Q: What does PBEsol on HSE06 geometries give for a lithium substitutional on aluminum (Li(Al)) in α-Al2O3 (R-3c, #167) (charge -1, spin 1/2, about C1 symmetry, nucleus: Li with 5 O at 1.83 to 2.23 Å, part of the defect, 2.41 Å from the atom with the most spin)?
A: The isotropic HFCC of ⁷Li is -1.50 MHz, the lithium-7 axial hyperfine parameter (A∥ − a_iso)/2 is 1.24 MHz, the ⁷Li quadrupolar coupling constant CQ is -0.14 MHz and the net unpaired spin inside the atomic Voronoi polyhedron is 0.002 electrons.

Task: estimate the PBE0-D4//rev-vdW-DF2 result for the sublimation 1/2 In2(C8H18As)2(Et)4(s) → InAsC12H28(g) (C8H18As has SMILES CC(C)(C)[As-]C(C)(C)C) (2 formula units per primitive cell of the P2/c molecular crystal) (remark: the same calculation in rev-vdW-DF2 missed its lab check on differences between like compounds).
Answer: molar sublimation enthalpy Δ_subH_m(298 K) 159.3 kJ mol⁻¹